Simulation summary

tin zirconium titanium oxide (Sn2ZrTiO6) (#25), +1.5% strain applied along the [010] axis by rev-vdW-DF2 (remark: doubtful) → hole mass (harmonic mean over directions) 0.513 m_e
Al3As2Sb (P3m1), +1.5% biaxial strain in the (10-10) plane by r2SCAN+rVV10 → hole mass (harmonic mean over directions) 0.249 m_e, energy relative to the unstrained cell 4.759 meV/atom, mean in-plane stress, positive in tension 2.040 GPa
Ta2O5 (Pmmn), +3% uniaxial strain along [001], other dimensions held by GLLB-SC → hole mass (harmonic mean over directions) 2.526 m_e
ordered Ge0.75Si0.25O2 (#10), external pressure of 10 GPa by PBEsol → hole mass (harmonic mean over directions) 1.227 m_e
TiRuTe (F-43m), +1.5% biaxial strain in the (111) plane by PBE → hole mass (harmonic mean over directions) 0.561 m_e, energy relative to the unstrained cell 5.578 meV/atom, mean in-plane stress, positive in tension 3.069 GPa
YGe2TaO6 (Fm-3m) by vdW-DF-C09 (remark: doubtful) → hole mass (harmonic mean over directions) 1.712 m_e
SnSiO4 (C2), +3% biaxial strain in the (100) plane by vdW-DF-cx (remark: doubtful) → hole mass (harmonic mean over directions) 1.713 m_e
MgGeSi2O7 (C2) by PBEsol (remark: doubtful) → hole mass (harmonic mean over directions) 2.801 m_e
ScInGaBN4 (#10) by PBE → hole mass (harmonic mean over directions) 0.754 m_e
CdGeO3 (#167), -1% equibiaxial strain in (0001) by WC → hole mass (harmonic mean over directions) 1.847 m_e
alpha-BaSnP2O8, +2.4% strain applied along the [001] axis by r2SCAN+D3(BJ)-ATM (remark: doubtful) → hole mass (harmonic mean over directions) 2.297 m_e
Sr2TiSnO6 (Fm-3m) by PBEsol (remark: doubtful) → hole mass (harmonic mean over directions) 1.076 m_e